crystal  system  method  remark  solute segregation energy, referenced to a substitutional site in bulk Mo (negative values favour segregation) [eV]
Ru at a Σ17(530)[001] STGB of bcc Mo  solute swapped for a Mo atom 3.0 Å from the plane of the boundary, one per 0.87 nm² of boundary area  DFT-r2SCAN  this method missed its lab check  -0.37
interfacial Nb at coincident Mo(110)/TiN(001)  solute replacing Mo, d = 3.2 Å from the interface plane, solute density 1/0.84 nm⁻², coincidence cell 12:10, twist 26.2°, ε(TiN) = -1.9%, -4.1%  DFT-r2SCAN  not checked against measurements; an idealized interface, with no sites tried inside the TiN  0.01